TmZnAsS (R-3m); r2SCAN meta-GGA (remark: 4f moments left out); magnetization M: 0.00 μB per atom